First-principles data

Sn5S2Se2Te in R3m | DFT-PBEsol | formation energy from the elements: -0.4 eV/atom
CdZn7S7Se in P3m1, #156 | optB88-vdW (remark: doubtful: it includes the strain energy of another functional's geometry) | formation energy from the elements: -0.9 eV/atom
Ba3Al2Zn in P4/mmm, #123 | hybrid DFT (HSE06) | formation energy from the elements: -0.1 eV/atom
In5Al3As4Sb4 in R3m | DFT (r2SCAN) | formation energy from the elements: -0.3 eV/atom